Simulation summary

According to LAK on r2SCAN geometries, a Ga atom (bonded to 4 O; 3.93 Å from the defect) at an O vacancy (charge 0; the missing O was bonded to 1 In, 1 Ga and 2 Zn; nearest metals Ga at 1.5 Å, Zn at 1.7 Å, In at 2.3 Å, Zn at 2.6 Å and Zn at 3.3 Å) in amorphous InGaZnO4 (remark: such values missed their lab check; a learned potential made the glass; the sign means little, as η is near 1) has a ⁷¹Ga quadrupole coupling constant (C_Q) of -12.2 MHz.